First-principles data

- CsAsCl4 (space group P21): r2SCAN meta-GGA calculated density 2.87 g/cc, formation energy with respect to competing phases 45 meV per atom, cohesive energy per atom 2.77 eV per atom
- SrMgIn2 (space group Pnma), (010) surface: r²SCAN+rVV10 surface formation energy 0.81 J m-2
- Al2BeSiN4 (space group I-42m, No. 121): Boltzmann equation in r²SCAN relative coherence contribution to the lattice thermal conductivity at room temperature (BTE, r2SCAN) 0.29 %, highest-to-lowest directional ratio of lattice thermal conductivity κ_l at room temperature obtained by solving the BTE with r2SCAN force constants 1.16, lowest directional κ_L at room temperature (r2SCAN, phonon BTE) 101.99 W m⁻¹ K⁻¹, average phonon linewidth-to-frequency ratio at room temperature from the Boltzmann transport equation with r2SCAN 0.24 %, directionally averaged lattice contribution to the thermal conductivity at room temperature (DFT, r2SCAN) 107.5 W m⁻¹ K⁻¹
- CuLi2Sb (space group F-43m, No. 216): DFT (PBEsol) magnetic moment per atom 0.00 μB per atom
- WSi (space group P4/nmm, No. 129): G₀W₀@r²SCAN G0W0 electron lifetime at 2 eV 14.1 fs, G₀W₀ IMFP for 2 eV electrons 7.3 nm, G₀W₀ IMFP for 5 eV electrons 2.2 nm, hot-hole lifetime at 2 eV (G0W0) 17.7 fs, hole λ_inel (2 eV, G₀W₀) 6.7 nm
- Mo3V (space group Fm-3m, No. 225): r2SCAN meta-GGA ΔH_f -0.11 eV per atom
- AuY4Te3 (space group R-3m, No. 166): r²SCAN+rVV10 modulus of rigidity (G) 32 GPa, elastic modulus 82 GPa
- Hg4Se3S (space group P-43m, No. 215): r²SCANh mean atomic volume 28.4 Å^3/atom
- CrB-type niobium monoboride: DFT (PBEsol) ΔH_f -0.84 eV per atom
- Ba4SI3 (space group P2/c, No. 13): r2SCAN meta-GGA mean atomic volume 40.2 Å^3/atom
- K3Cu3P2 (space group R-3m): r2SCAN meta-GGA modulus of rigidity (G) 14 GPa, elastic modulus 36 GPa
- Ni5Ge (space group Cmmm, No. 65): r2SCAN meta-GGA modulus of rigidity (G) 88 GPa, elastic modulus 233 GPa